Compound & System & Theory & Nearest-neighbour distance from the molecule's O to surface Zr [angstrom] & Nearest-neighbour distance from the molecule's H to surface S [angstrom] & net Bader charge on the adsorbed molecule [e] \\
\hline
hydroxylated monoclinic ZrO2(-111), with 4.5 bridging OH per nm² & H2O adsorbed on a full inhibitor layer of butanethiol (bound by BuSH + OH* → C4H9S* + H2O; 3.0 per nm²), 1.33 nm² cell & r²SCAN+rVV10 & 2.34 & 2.22 & -0.01 \\